Relaxed structures from a DFT study of a Si dangling bond (backed by three N) near the interface of Si3N4 on the polar faces of Al0.25Ga0.75N

They can include metastable forms and reference structures, such as a clean host or a free molecule. Learned potentials proposed many of the starting structures, and made any amorphous part.

A reaction's end (Al20Ga55H24N147Si50), relaxed in r2SCAN:
296
Lattice="11.4786 0 0 -0.4415 11.4701 0 -0.3003 -0.2072 23.7841" pbc="T T T"
H 7.302 10.285 0.009
N 10.197 1.202 0.458
N 0.044 6.631 0.542
N 9.162 4.417 0.676
N 6.988 1.973 0.778
N 3.823 2.701 0.837
N 0.737 3.52 0.831
N 6.095 5.007 0.781
N 10.572 9.678 0.829
N 4.308 11.074 0.773
N 1.639 0.414 0.946
N 2.134 8.896 0.853
N 3.084 5.793 0.973
N 8.344 7.374 0.989
N 5.262 8.083 1
N 7.485 10.419 0.995
Ga 8.738 2.496 1.234
Al 0.404 1.675 1.346
Al 9.26 10.969 1.309
Ga 6.545 0.267 1.413
Ga 3.363 0.882 1.445
Ga 5.687 3.174 1.405
Ga 10.944 4.873 1.397
Al 4.766 6.283 1.409
Ga 1.789 7.047 1.388
Ga 10.173 7.862 1.375
Al 0.845 10.187 1.416
Ga 2.569 4.084 1.464
Ga 7.83 5.566 1.466
Ga 3.902 9.344 1.528
Ga 7.012 8.643 1.577
N 8.791 2.515 3.245
N 9.232 10.938 3.23
N 0.359 1.753 3.264
N 10.964 4.846 3.31
N 10.118 7.844 3.324
N 0.864 10.077 3.327
N 6.532 0.201 3.365
N 3.494 0.95 3.388
N 5.661 3.315 3.359
N 2.573 4.048 3.409
N 7.824 5.544 3.384
N 4.825 6.324 3.364
N 1.736 7.114 3.381
N 3.894 9.326 3.447
N 6.962 8.616 3.478
Ga 1.685 0.445 3.92
Ga 10.099 1.243 3.938
Ga 6.999 2.009 3.928
Al 3.049 5.826 3.914
Ga 10.552 9.655 3.941
Ga 3.902 2.75 3.99
Ga 0.802 3.514 3.966
Ga 9.202 4.283 3.954
Al 6.081 5.056 3.972
Ga -0.025 6.603 4.005
Ga 8.341 7.339 3.99
Al 5.218 8.071 4.012
Al 2.136 8.857 4.008
Ga 7.462 10.438 3.978
Ga 4.35 11.145 4.043
N 2.999 5.841 5.846
N 1.694 0.46 5.893
N 10.099 1.227 5.892
N 6.99 1.956 5.9
N 3.896 2.748 5.931
N 0.774 3.542 5.92
N 9.254 4.297 5.903
N 6.106 5.04 5.859
N 8.34 7.357 5.923
N 5.193 8.126 5.895
N 2.163 8.851 5.906
N 10.538 9.654 5.889
N 7.425 10.458 5.928
N -0.028 6.554 5.952
N 4.372 11.13 5.992
Al 6.55 0.214 6.535
Ga 8.763 2.497 6.512
Ga 5.671 3.257 6.532
Ga 2.57 4.051 6.52
Al 10.983 4.798 6.526
Ga 7.873 5.554 6.497
Ga 4.774 6.317 6.515
Al 1.725 7.092 6.494
Ga 10.117 7.873 6.536
Ga 6.978 8.642 6.503
Al 3.896 9.364 6.523
Ga 9.213 10.918 6.546
Ga 3.454 0.963 6.565
Ga 0.386 1.737 6.559
Ga 0.833 10.146 6.555
N 6.538 0.215 8.437
N 10.992 4.788 8.42
N 7.827 5.551 8.433
N 1.728 7.094 8.382
N 6.946 8.625 8.448
N 3.923 9.328 8.413
N 3.422 1 8.526
N 0.418 1.699 8.53
N 8.758 2.501 8.454
N 5.632 3.282 8.49
N 2.611 4.005 8.482
N 4.828 6.314 8.475
N 10.109 7.911 8.476
N 0.848 10.192 8.526
N 9.214 10.915 8.496
Ga 9.2 4.31 9.028
Al 6.108 5.031 9.047
Ga -0.037 6.601 9.025
Ga 8.316 7.358 9.012
Al 5.223 8.089 9.026
Ga 10.088 1.235 9.11
Ga 6.982 1.998 9.091
Al 3.899 2.756 9.1
Ga 0.843 3.515 9.131
Ga 3.022 5.813 9.087
Ga 2.156 8.856 9.111
Ga 7.429 10.407 9.082
Ga 4.309 11.133 9.063
Al 1.719 0.454 9.171
Ga 10.561 9.693 9.19
N 6.128 5.001 10.941
N -0.017 6.641 10.947
N 8.343 7.381 10.92
N 5.21 8.087 10.913
N 3.903 2.764 10.999
N 9.194 4.313 10.95
N 2.965 5.841 11.033
N 7.431 10.411 11.043
N 4.261 11.049 11.003
N 1.688 0.456 11.097
N 10.068 1.296 11.054
N 7.039 1.981 11.062
N 0.817 3.494 11.131
N 2.179 8.805 11.078
N 10.558 9.756 11.208
Ga 10.966 4.866 11.523
Ga 4.782 6.272 11.549
Ga 6.464 0.167 11.583
Al 8.785 2.579 11.576
Ga 5.67 3.23 11.626
Ga 7.86 5.62 11.578
Ga 10.098 7.901 11.596
Ga 6.983 8.596 11.557
Al 3.928 9.268 11.602
Ga 3.478 0.97 11.708
Al 0.351 1.707 11.654
Al 1.67 7.07 11.671
Ga 2.603 4.057 11.774
Ga 9.13 11.026 11.754
Ga 0.943 10.117 11.864
H 0.221 1.509 13.23
H 3.739 1.133 13.288
N 6.088 0.007 13.413
N 8.938 2.948 13.382
N 10.79 5.202 13.449
N 5.002 6.111 13.447
N 6.977 8.284 13.444
N 8.071 5.772 13.493
N 1.392 7.151 13.541
N 9.99 7.819 13.489
N 2.949 4.274 13.647
N 4.055 8.694 13.55
N 5.572 3.145 13.718
N 9.016 0 13.797
N 1.571 9.832 13.807
H 6.544 3.395 13.937
H -0.02 4.536 13.868
Si 9.144 4.568 13.93
H 4.259 9.629 13.944
Si 8.393 7.417 13.998
Si 5.486 7.619 14.034
Si -0.216 6.843 14.107
Si 4.551 4.656 14.201
H 0.432 2.648 14.284
Si 2.38 8.345 14.306
H 9.315 10.975 14.35
Si 5.592 1.344 14.433
Si 6.95 11.189 14.475
Si 8.831 1.724 14.559
N 0.544 3.385 14.995
N 7.25 1.389 15.134
Si 2.166 3.894 15.105
Si 0.89 10.605 15.098
N 1.52 0.808 15.36
N 10.664 10.652 15.522
N 9.196 4.323 15.599
N 3.365 2.738 15.697
N 5.686 7.657 15.747
N 8.463 7.861 15.704
N 4.651 0.465 15.761
N 10.086 1.837 15.762
N 6.581 10.183 15.777
N 4.704 4.837 15.933
N -0.385 6.795 15.86
Si 10.609 3.457 16.021
N 2.8 8.048 15.996
Si -0.105 0.813 16.122
Si 3.016 1.177 16.13
H 9.041 5.119 16.203
N 1.942 5.253 16.225
Si 7.033 8.596 16.277
Si 9.805 7.591 16.738
Si 4.365 7.932 16.734
N 1.279 10.028 16.741
Si 4.533 3.347 16.828
Si 5.261 10.869 16.767
H 6.421 2.076 16.922
Si 3.432 5.392 17.031
Si 0.496 5.75 16.99
Si -0.372 10.206 17.142
Si 2.502 9.167 17.441
N 4.239 9.577 17.377
N 11.069 4.209 17.462
N 5.693 2.377 17.576
H 6.807 6.066 17.705
N 2.581 1.349 17.776
N 10.298 8.922 17.783
N -0.148 0.325 17.85
N 9.401 6.433 17.928
N 4.043 6.699 17.931
N 6.841 0.132 18.019
N 3.479 4.006 18.04
N 7.087 8.783 17.987
H 2.017 0.616 18.178
N 0.613 6.74 18.428
H 8.721 2.147 18.513
Si 7.935 6.01 18.651
Si 7.37 10.376 18.714
Si 2.669 2.727 18.78
Si 10.049 3.891 18.9
Si 5.904 1.288 19.005
N 9.63 2.213 18.965
N 8.347 4.445 19.208
Si 10.575 6.506 19.206
N 2.101 8.846 19.178
Si 10.353 0.694 19.262
N 8.975 10.68 19.339
Si 6.511 8.143 19.54
Si 10.111 9.305 19.488
Si 4.272 6.256 19.634
N 4.977 -0.069 19.804
N 1.308 3.023 19.824
Si 1.604 7.265 19.784
N 3.831 2.277 19.942
N 10.926 4.976 19.926
N 5.411 4.876 19.978
N 2.563 5.856 20.122
N 7.52 6.901 20.092
N 9.932 7.769 20.148
N 4.905 7.918 20.09
N 6.414 2.476 20.238
N 6.638 9.769 20.154
Si 7.08 4.072 20.287
N 2.134 0.313 20.356
N -0.031 9.893 20.447
Si 1.715 10.057 20.427
Si 1.118 4.648 20.46
Si 3.766 0.727 20.642
Si 4.895 3.343 20.608
Si 4.79 9.747 20.638
Si 1.116 1.589 20.903
N 10.973 0.948 20.985
H -0.391 10.7 20.971
Si 8.729 7.431 21.306
N 0.715 7.368 21.418
H 0.178 8.236 21.377
N 3.143 9.854 21.516
Si 7.287 10.151 21.739
H 5.022 6.95 21.928
N 8.34 0.345 21.977
N 7.269 4.409 22.039
N 8.333 8.877 22.106
N 0.769 4.83 22.177
N 9.533 6.061 22.219
N 5.542 10.138 22.247
N 4.041 0.904 22.326
H 7.528 0.901 22.27
N 4.489 3.56 22.264
H 3.754 5.97 22.347
Si 9.789 1.282 22.358
N 1.64 2.281 22.397
N 10.071 3.062 22.366
Si -0.165 6.248 22.503
N 4.728 6.192 22.526
H 6.898 6.615 22.49
H 6.84 7.35 22.581
Si 8.913 4.439 22.689
Si 5.641 4.741 22.82
Si 4.049 10.801 22.806
Si 3.394 2.366 22.905
Si 0.349 3.353 22.892
H 1.916 8.671 23.616
H 10.2 9.434 23.589
H 8.04 7.269 23.764
H 4.956 7.866 23.764

A reaction's end (Al20Ga55H24N147Si50), relaxed in HSE06:
296
Lattice="11.4786 0 0 -0.4415 11.4701 0 -0.3003 -0.2072 23.7841" pbc="T T T"
H 7.366 10.258 0.019
N 10.22 1.197 0.477
N 0.059 6.624 0.516
N 9.201 4.396 0.672
N 7.012 1.966 0.8
N 3.849 2.702 0.831
N 0.785 3.526 0.824
N 6.127 4.985 0.791
N 10.583 9.674 0.828
N 4.323 11.06 0.762
N 3.134 5.804 0.91
N 8.328 7.359 0.928
N 5.279 8.038 0.938
N 2.144 8.894 0.851
N 1.654 0.408 0.954
N 7.499 10.403 1.008
Ga 8.765 2.487 1.243
Al 0.429 1.679 1.348
Ga 10.164 7.849 1.33
Al 9.276 10.966 1.323
Ga 6.561 0.254 1.408
Ga 3.382 0.883 1.431
Ga 5.702 3.161 1.417
Ga 2.607 4.093 1.448
Ga 10.976 4.865 1.385
Ga 1.808 7.039 1.363
Al 0.855 10.185 1.429
Ga 7.869 5.558 1.454
Al 4.797 6.249 1.455
Ga 3.92 9.326 1.508
Ga 7.027 8.622 1.572
N 9.246 10.932 3.239
N 0.378 1.754 3.267
N 8.808 2.508 3.253
N 10.982 4.841 3.3
N 10.122 7.834 3.292
N 0.877 10.07 3.332
N 6.544 0.193 3.362
N 3.51 0.947 3.379
N 5.677 3.307 3.367
N 2.596 4.056 3.394
N 7.846 5.539 3.374
N 4.841 6.318 3.369
N 1.755 7.101 3.358
N 3.914 9.314 3.427
N 6.97 8.604 3.471
Ga 1.703 0.442 3.916
Ga 10.118 1.239 3.94
Ga 7.016 1.999 3.93
Al 3.058 5.823 3.931
Ga 10.562 9.641 3.934
Ga 3.916 2.748 3.99
Ga 0.822 3.518 3.959
Ga 9.223 4.277 3.952
Al 6.106 5.044 3.976
Ga -0.015 6.6 3.989
Ga 8.354 7.331 3.987
Al 5.232 8.07 4.018
Al 2.154 8.845 3.997
Ga 7.471 10.431 3.976
Ga 4.362 11.139 4.036
N 1.705 0.456 5.889
N 10.11 1.223 5.892
N 6.998 1.951 5.901
N 3.903 2.746 5.929
N 0.788 3.54 5.914
N 9.264 4.294 5.901
N 6.117 5.037 5.86
N 3.01 5.838 5.85
N -0.018 6.553 5.938
N 8.348 7.354 5.919
N 5.202 8.122 5.895
N 2.174 8.845 5.896
N 10.546 9.645 5.883
N 7.433 10.451 5.924
N 4.379 11.125 5.985
Al 6.557 0.208 6.536
Ga 8.772 2.492 6.513
Ga 5.677 3.252 6.533
Ga 2.579 4.046 6.526
Al 10.995 4.796 6.522
Ga 7.884 5.55 6.499
Ga 4.785 6.314 6.52
Al 1.732 7.089 6.495
Ga 10.126 7.868 6.536
Ga 6.986 8.639 6.506
Al 3.904 9.359 6.523
Ga 0.842 10.142 6.547
Ga 9.222 10.912 6.544
Ga 3.462 0.96 6.566
Ga 0.396 1.734 6.556
N 6.54 0.213 8.437
N 10.998 4.786 8.416
N 7.83 5.549 8.432
N 1.732 7.091 8.382
N 6.947 8.623 8.447
N 3.925 9.325 8.411
N 3.428 0.999 8.526
N 0.422 1.698 8.525
N 8.761 2.497 8.452
N 5.634 3.281 8.489
N 2.616 4.005 8.484
N 4.83 6.311 8.476
N 10.111 7.907 8.474
N 0.852 10.188 8.518
N 9.216 10.911 8.493
Ga 9.204 4.307 9.024
Ga -0.034 6.598 9.026
Ga 8.316 7.357 9.013
Al 5.224 8.086 9.031
Ga 10.093 1.232 9.107
Ga 6.983 1.998 9.092
Al 3.901 2.756 9.109
Ga 0.849 3.512 9.133
Al 6.108 5.029 9.054
Ga 3.025 5.811 9.098
Ga 2.158 8.854 9.112
Ga 7.43 10.405 9.086
Ga 4.313 11.129 9.065
Al 1.721 0.45 9.168
Ga 10.564 9.691 9.19
N 9.193 4.312 10.945
N 6.123 5.001 10.946
N -0.02 6.639 10.947
N 8.336 7.382 10.918
N 5.204 8.083 10.916
N 10.067 1.293 11.048
N 3.9 2.767 11.009
N 2.962 5.84 11.043
N 7.426 10.41 11.046
N 4.26 11.044 11.003
N 1.684 0.449 11.089
N 7.033 1.984 11.059
N 0.819 3.495 11.127
N 2.175 8.804 11.078
N 10.556 9.754 11.205
Ga 10.965 4.862 11.522
Ga 6.461 0.17 11.586
Al 0.352 1.707 11.647
Al 8.784 2.578 11.568
Ga 5.665 3.232 11.639
Ga 7.858 5.62 11.573
Ga 4.78 6.271 11.568
Ga 10.092 7.899 11.592
Ga 6.973 8.594 11.564
Al 3.921 9.263 11.607
Ga 3.472 0.965 11.706
Al 1.664 7.071 11.68
Ga 2.599 4.059 11.797
Ga 9.127 11.026 11.754
Ga 0.94 10.114 11.869
H 0.237 1.513 13.226
H 3.696 1.124 13.287
N 6.084 0.039 13.415
N 8.938 2.945 13.37
N 10.784 5.197 13.444
N 6.956 8.274 13.448
N 8.066 5.769 13.484
N 4.999 6.106 13.465
N 1.373 7.157 13.55
N 9.971 7.814 13.478
N 4.042 8.687 13.56
N 5.554 3.152 13.745
N 2.927 4.3 13.677
N 9.01 0.006 13.798
N 1.565 9.831 13.815
H -0.029 4.538 13.874
Si 9.139 4.565 13.916
H 6.522 3.41 13.962
Si 8.376 7.412 13.993
H 4.242 9.619 13.954
Si -0.24 6.841 14.102
Si 5.469 7.616 14.056
Si 4.525 4.67 14.241
H 0.451 2.666 14.308
Si 2.369 8.341 14.323
H 9.306 10.987 14.355
Si 5.601 1.364 14.45
Si 6.942 11.204 14.476
Si 8.833 1.73 14.556
N 0.544 3.4 15.018
N 7.255 1.397 15.141
Si 0.892 10.61 15.107
Si 2.162 3.925 15.152
N 1.528 0.811 15.382
N 10.666 10.668 15.516
N 9.175 4.31 15.58
N 3.357 2.753 15.709
N 8.443 7.873 15.688
N 4.652 0.483 15.759
N 10.09 1.839 15.754
N -0.434 6.779 15.844
N 5.67 7.66 15.769
N 6.562 10.188 15.764
Si 10.591 3.46 16.012
N 4.662 4.863 15.974
N 2.796 8.035 16.014
Si -0.097 0.821 16.124
Si 3.024 1.191 16.145
H 9.008 5.098 16.19
N 1.921 5.25 16.306
Si 7.019 8.607 16.272
Si 9.769 7.59 16.733
N 1.262 10.016 16.74
Si 4.519 3.359 16.842
Si 4.359 7.909 16.787
Si 5.249 10.868 16.759
H 6.398 2.054 16.891
Si 0.436 5.75 16.988
Si 3.409 5.404 17.14
Si -0.389 10.209 17.136
Si 2.493 9.157 17.43
N 4.221 9.587 17.366
N 11.013 4.221 17.455
N 5.685 2.368 17.555
H 6.708 6.078 17.708
N -0.147 0.332 17.847
N 2.615 1.344 17.801
N 10.252 8.937 17.766
N 9.308 6.442 17.913
N 6.845 0.138 18.004
N 4.021 6.72 18.025
N 7.11 8.813 17.98
N 3.498 3.978 18.078
H 2.045 0.607 18.185
N 0.459 6.799 18.375
H 8.717 2.112 18.511
Si 7.845 6 18.636
Si 7.391 10.4 18.704
Si 2.642 2.728 18.804
Si 9.995 3.894 18.877
Si 5.913 1.292 18.974
N 9.614 2.21 18.978
N 8.289 4.432 19.163
Si 10.467 6.513 19.193
N 2.074 8.82 19.164
Si 10.371 0.704 19.268
N 8.99 10.699 19.345
Si 6.517 8.187 19.525
Si 10.097 9.308 19.472
Si 1.489 7.239 19.687
N 4.972 -0.022 19.791
N 1.218 2.999 19.782
N 10.846 4.985 19.906
N 2.363 5.765 19.898
Si 4.195 6.369 19.864
N 4.908 8.067 20.012
N 3.714 2.345 20.068
N 5.4 4.946 20.087
N 7.46 6.888 20.094
N 6.673 9.815 20.149
N 6.335 2.498 20.193
N 9.861 7.787 20.157
Si 7.076 4.045 20.287
N 2.139 0.304 20.361
Si 1.04 4.641 20.387
N -0.033 9.884 20.428
Si 1.713 10.048 20.408
Si 4.855 3.402 20.611
Si 4.812 9.792 20.603
Si 3.762 0.756 20.653
Si 1.129 1.595 20.894
H -0.387 10.702 20.939
N 10.992 0.929 20.997
Si 8.664 7.385 21.311
N 0.683 7.366 21.375
H 0.161 8.242 21.353
N 3.146 9.867 21.505
N 3.735 6.719 21.761
H 3.151 7.557 21.774
Si 7.27 10.113 21.755
N 8.386 0.289 22.034
N 7.408 4.201 22.025
N 0.761 4.83 22.134
N 9.528 6.03 22.207
H 4.591 6.953 22.239
N 8.183 8.749 22.18
N 5.539 10.158 22.232
N 4.077 0.93 22.332
N 4.537 3.657 22.297
H 3.251 5.991 22.288
H 7.59 0.829 22.388
Si 9.832 1.25 22.375
N 1.687 2.303 22.379
N 10.148 3.024 22.385
H 5.868 6.08 22.477
Si -0.182 6.237 22.463
Si 8.996 4.379 22.677
Si 5.879 4.652 22.826
Si 4.058 10.816 22.791
Si 3.438 2.405 22.89
Si 0.395 3.353 22.88
H 1.897 8.707 23.616
H 10.238 9.455 23.59
H 7.966 7.311 23.703
H 5.05 7.967 23.717

A reaction's end (Al20Ga55H24N147Si50), relaxed in HSE06:
296
Lattice="11.4786 0 0 -0.4415 11.4701 0 -0.3003 -0.2072 23.7841" pbc="T T T"
H 7.286 10.341 0.01
N 10.191 1.215 0.462
N 0.035 6.641 0.527
N 9.144 4.432 0.659
N 6.051 5.103 0.67
N 6.978 2.009 0.79
N 3.817 2.727 0.811
N 0.729 3.534 0.823
N 10.564 9.697 0.835
N 4.306 11.084 0.768
N 3.091 5.828 0.918
N 2.12 8.917 0.857
N 1.635 0.43 0.962
N 8.339 7.407 0.967
N 5.237 8.088 0.971
N 7.47 10.444 0.997
Ga 8.734 2.514 1.226
Al 0.398 1.69 1.349
Al 9.251 10.986 1.316
Ga 6.533 0.298 1.414
Ga 3.362 0.905 1.435
Ga 5.672 3.228 1.354
Ga 2.563 4.112 1.433
Ga 10.932 4.888 1.379
Ga 7.809 5.601 1.415
Ga 1.777 7.066 1.372
Ga 10.168 7.877 1.367
Al 0.834 10.207 1.43
Al 4.744 6.303 1.454
Ga 3.884 9.365 1.534
Ga 7.001 8.663 1.569
N 8.786 2.531 3.238
N 9.223 10.952 3.235
N 0.352 1.771 3.266
N 5.653 3.351 3.321
N 10.953 4.863 3.295
N 7.809 5.564 3.344
N 10.11 7.858 3.317
N 0.857 10.091 3.336
N 6.522 0.223 3.364
N 3.492 0.973 3.379
N 2.567 4.077 3.383
N 4.814 6.346 3.367
N 1.731 7.125 3.367
N 3.888 9.344 3.447
N 6.949 8.633 3.469
Ga 1.683 0.464 3.915
Ga 10.091 1.26 3.936
Ga 6.989 2.036 3.909
Ga 9.191 4.303 3.937
Al 3.033 5.843 3.927
Ga 10.544 9.667 3.942
Ga 3.898 2.778 3.972
Ga 0.795 3.537 3.954
Al 6.079 5.074 3.967
Ga -0.033 6.615 3.998
Ga 8.33 7.353 3.978
Al 5.211 8.096 4.019
Al 2.13 8.868 4.008
Ga 7.45 10.458 3.976
Ga 4.343 11.167 4.043
N 2.995 5.853 5.847
N 1.691 0.472 5.888
N 10.092 1.239 5.888
N 6.98 1.972 5.886
N 3.891 2.764 5.916
N 0.771 3.555 5.909
N 9.246 4.312 5.888
N 6.102 5.054 5.851
N -0.032 6.566 5.944
N 8.332 7.368 5.913
N 5.189 8.138 5.896
N 2.158 8.86 5.905
N 10.532 9.663 5.889
N 7.419 10.469 5.924
N 4.365 11.143 5.989
Al 6.545 0.227 6.532
Ga 8.755 2.51 6.504
Ga 5.663 3.27 6.528
Ga 2.565 4.06 6.52
Al 10.978 4.809 6.52
Ga 7.869 5.566 6.496
Ga 4.771 6.329 6.518
Al 1.719 7.101 6.498
Ga 10.11 7.882 6.535
Ga 6.973 8.654 6.506
Al 3.891 9.374 6.525
Ga 9.207 10.929 6.546
Ga 3.449 0.979 6.562
Ga 0.381 1.748 6.553
Ga 0.828 10.158 6.553
N 6.535 0.223 8.435
N 8.754 2.507 8.446
N 10.989 4.793 8.415
N 7.824 5.557 8.43
N 1.726 7.098 8.385
N 6.943 8.631 8.448
N 3.921 9.333 8.414
N 3.421 1.008 8.523
N 0.415 1.705 8.522
N 5.628 3.29 8.485
N 2.61 4.012 8.479
N 4.825 6.319 8.475
N 10.104 7.914 8.475
N 0.845 10.195 8.522
N 9.209 10.919 8.495
Ga 9.197 4.313 9.026
Ga -0.04 6.605 9.026
Ga 8.311 7.363 9.018
Al 5.221 8.094 9.033
Ga 10.085 1.241 9.105
Ga 6.978 2.006 9.09
Al 3.896 2.763 9.105
Ga 0.842 3.519 9.13
Al 6.104 5.037 9.053
Ga 3.021 5.817 9.095
Ga 2.154 8.861 9.113
Ga 7.424 10.413 9.087
Ga 4.308 11.138 9.065
Al 1.715 0.458 9.167
Ga 10.558 9.697 9.193
N 9.195 4.311 10.947
N 6.127 4.999 10.945
N -0.018 6.64 10.948
N 8.34 7.38 10.925
N 5.209 8.083 10.92
N 10.066 1.295 11.046
N 3.902 2.766 11.003
N 2.966 5.84 11.041
N 7.428 10.409 11.048
N 4.263 11.045 11.003
N 1.684 0.45 11.088
N 7.035 1.982 11.057
N 0.822 3.496 11.125
N 2.179 8.804 11.078
N 10.556 9.753 11.21
Ga 10.968 4.862 11.524
Ga 6.463 0.169 11.589
Al 0.352 1.708 11.644
Al 8.785 2.577 11.573
Ga 5.668 3.229 11.636
Ga 7.861 5.617 11.581
Ga 4.783 6.269 11.568
Ga 10.097 7.897 11.602
Ga 6.979 8.593 11.571
Al 3.926 9.262 11.61
Ga 3.473 0.965 11.705
Al 1.669 7.069 11.679
Ga 2.605 4.057 11.792
Ga 9.129 11.027 11.754
Ga 0.944 10.112 11.868
H 0.231 1.511 13.221
H 3.697 1.115 13.285
N 6.098 0.026 13.42
N 8.942 2.938 13.377
N 10.798 5.187 13.449
N 8.079 5.757 13.493
N 5.013 6.094 13.464
N 9.988 7.801 13.491
N 6.974 8.263 13.457
N 1.391 7.142 13.551
N 4.057 8.675 13.564
N 5.575 3.135 13.738
N 2.953 4.279 13.667
N 9.022 -0.003 13.8
N 1.581 9.812 13.814
H -0.014 4.525 13.873
Si 9.154 4.555 13.926
H 6.545 3.389 13.95
Si 8.393 7.398 14.004
H 4.257 9.606 13.961
Si -0.217 6.828 14.11
Si 5.484 7.602 14.058
Si 4.551 4.649 14.234
H 0.468 2.652 14.305
Si 2.387 8.324 14.328
H 9.319 10.974 14.352
Si 5.616 1.35 14.458
Si 6.956 11.189 14.482
Si 8.846 1.719 14.561
N 0.567 3.388 15.013
N 7.27 1.382 15.149
Si 2.186 3.906 15.139
Si 0.905 10.591 15.103
N 1.533 0.793 15.359
N 10.679 10.643 15.518
N 9.208 4.304 15.592
N 3.38 2.732 15.7
N 8.463 7.844 15.707
N 4.662 0.461 15.76
N 10.111 1.83 15.752
N 5.683 7.639 15.77
N 6.582 10.167 15.77
N -0.39 6.772 15.859
Si 10.624 3.449 16.019
N 4.698 4.832 15.968
N 2.813 8.018 16.022
Si -0.086 0.8 16.118
Si 3.028 1.17 16.128
H 9.043 5.091 16.202
N 1.96 5.245 16.275
Si 7.032 8.582 16.277
Si 9.804 7.569 16.74
N 1.285 10.007 16.739
Si 4.532 3.335 16.846
Si 4.377 7.886 16.796
Si 5.262 10.846 16.763
H 6.418 2.049 16.931
Si 0.495 5.739 16.995
Si 3.447 5.391 17.114
Si -0.365 10.19 17.136
Si 2.512 9.145 17.438
N 4.241 9.562 17.376
N 11.068 4.204 17.462
N 5.687 2.346 17.581
H 6.8 6.053 17.707
N -0.14 0.307 17.845
N 2.573 1.33 17.768
N 10.296 8.908 17.773
N 9.394 6.418 17.933
N 6.833 0.109 18.012
N 4.059 6.685 18.031
N 7.096 8.776 17.988
N 3.485 3.97 18.062
H 1.999 0.597 18.152
N 0.592 6.743 18.418
H 8.732 2.136 18.529
Si 7.925 5.992 18.652
Si 7.375 10.368 18.708
Si 2.676 2.694 18.785
Si 10.058 3.884 18.892
Si 5.892 1.253 18.999
N 9.649 2.204 18.959
N 8.358 4.426 19.197
Si 10.569 6.495 19.207
N 2.103 8.829 19.178
Si 10.366 0.682 19.257
N 8.983 10.673 19.33
Si 6.511 8.147 19.537
Si 10.111 9.294 19.471
N 4.979 -0.11 19.807
N 1.324 3.006 19.835
Si 1.601 7.24 19.756
N 3.858 2.215 19.916
N 5.462 4.788 19.928
N 10.933 4.965 19.922
Si 4.307 6.233 19.876
N 2.52 5.815 20.102
N 7.498 6.883 20.097
N 9.916 7.764 20.143
N 4.916 7.965 20.101
N 6.446 2.414 20.236
N 6.657 9.771 20.154
Si 7.088 4.027 20.255
N 2.127 0.293 20.356
N -0.034 9.879 20.437
Si 1.712 10.035 20.42
Si 1.126 4.643 20.455
Si 3.764 0.679 20.641
Si 4.927 3.276 20.572
Si 4.798 9.73 20.636
Si 1.119 1.577 20.901
N 10.977 0.937 20.99
H -0.391 10.69 20.953
Si 8.717 7.404 21.291
H 0.163 8.218 21.345
N 0.702 7.353 21.393
N 3.143 9.857 21.519
Si 7.289 10.128 21.738
N 8.358 0.311 21.992
N 7.268 4.408 22.004
N 4.591 6.096 22.041
N 8.291 8.82 22.125
H 7.538 0.883 22.213
N 4.491 3.537 22.218
N 0.76 4.819 22.175
N 9.527 6.047 22.205
H 4.854 7.057 22.179
N 4.035 0.897 22.323
N 5.544 10.125 22.252
Si 9.794 1.272 22.357
N 1.633 2.273 22.398
N 10.06 3.051 22.367
H 3.677 5.946 22.473
Si -0.175 6.238 22.48
H 6.727 7.561 22.558
Si 8.904 4.437 22.671
Si 5.632 4.749 22.7
Si 4.05 10.798 22.798
Si 3.386 2.364 22.879
Si 0.336 3.346 22.882
H 6.503 6.917 22.863
H 1.895 8.711 23.621
H 10.207 9.458 23.597
H 8.039 7.347 23.745
H 4.968 8.008 23.748
